Simulation summary

1. Si, Sc_i defect, charge +2, spin 1/2, about C3v symmetry, nucleus: Si with 4 Si at 2.34 to 2.48 Å and 1 Sc at 2.83 Å, 2.83 Å from the atom with the most spin, mean of 3 alike: HSE06 hybrid DFT net spin on the atom (in its Voronoi cell) 0.068 electrons, net s spin on the atom (in its PAW sphere) 0.001 electrons, net p spin on the atom (in its PAW sphere) 0.022 electrons
2. β-Ga2O3, (Si_Ga + V_Ga) complex, charge -1, spin 1/2, on the Ga site with 4 O at a mean 1.84 Å and the Ga site with 4 O at a mean 1.84 Å, about Cs symmetry, nucleus: Si with 6 O at 1.74 to 1.86 Å, part of the defect, 3.82 Å from the atom with the most spin: r²SCAN on HSE06 geometries (remark: this charge is never the stable one) net spin on the atom (in its Voronoi cell) -0.001 electrons